Cu1 Fe2 Ni6 [C2/m] | r²SCAN | magnetic moment at the Fe site 3.11 Bohr magnetons | magnetic moment at the Cu site 0.04 Bohr magnetons
Pu1 Sn4 Te5 [I4/mmm] | r2SCAN+rVV10 | magnetic moment at the Pu site 5.39 Bohr magnetons
As1 Ba2 Eu2 O1 Sb1 [I4mm] | r2SCAN+rVV10 | magnetic moment at the Eu site 6.64 Bohr magnetons | magnetic moment at the Sb site -0.06 Bohr magnetons | magnetic moment at the As site -0.07 Bohr magnetons | magnetic moment at the O site -0.08 Bohr magnetons
Cl6 Pu1 Rb1 Sr1 [P-31c] | r2SCAN+U | magnetic moment at the Pu site 4.72 Bohr magnetons
Ge2 Hf1 Mn2 [I4/mmm] | r²SCAN | magnetic moment at the Hf site -0.16 Bohr magnetons | magnetic moment at the Mn site 2.61 Bohr magnetons | magnetic moment at the Ge site -0.07 Bohr magnetons
TiTaCo2 [Fm-3m] | r²SCAN | magnetic moment at the Ti site 0.05 Bohr magnetons | magnetic moment at the Ta site 0.04 Bohr magnetons | magnetic moment at the Co site 1.50 Bohr magnetons
Ag2 Au1 Cl8 Mn1 [P-1] | r2SCAN+U | magnetic moment at the Ag site -0.03 Bohr magnetons | magnetic moment at the Mn site 3.85 Bohr magnetons
LaNbGe [P4/nmm] | r²SCAN | magnetic moment at the La site 0.23 Bohr magnetons